Calculated properties

Formula; Space group; Case; Theory; Remark; Result
(101̄0) NbMo₂ surface; P3̄m1, No. 164; 11.6-Å-thick slab; WC; doubtful: it includes the strain energy of another functional's geometry; surface energy σ 3.15 J m⁻²
BN; -; point defect Se_N in a sheet, substituted fraction x = 1/16; DFT-LDA; doubtful; electron affinity (EA) 2.81 eV
SnGe2; C2/m; (100) surface, 18.9 Å film, hydrogen-capped; PBE+D3(BJ); doubtful: the gap is so narrow that the bands may be crossed or inverted; computed smallest valence-to-conduction band gap at the same k-point 0.042 eV
(112̄0) Sn₂Si₃C₄Ge surface; R3m, No. 160; 5.1-Å-thick slab; r2SCAN meta-GGA; -; work function 4.83 eV
ordered Ga₀.₇₅Al₀.₂₅P; Amm2, No. 38; point defect V_P⁰ (next to 4 Ga), 32-atom simulation cell, with respect to the elemental phases; r2SCAN meta-GGA; doubtful: it includes the strain energy of another functional's geometry; E_f 4.10 eV
cubic perovskite CaSnO₃; -; point defect Sr_Ca, substituted fraction x = 1/8; SevenNet-l3i5 (machine-learned potential); -; substitutional energy -0.56 eV
AuFeTe₂; P3̄m1, No. 164; -; PET-OMat-S (machine-learned potential); -; ΔEf 0.06 eV atom⁻¹
GaB₃Sb₃P; R3m, No. 160; -; DFT (PBEsol); -; "density 5.627 g cm⁻³; average nearest-neighbour interatomic distance 2.176 Å; length of lattice vector a 7.421 Å; cell length c 9.252 Å; mean P–neighbor distance (4 nearest neighbors) 2.119 Å; mean Sb–neighbor distance (4 nearest neighbors) 2.351 Å"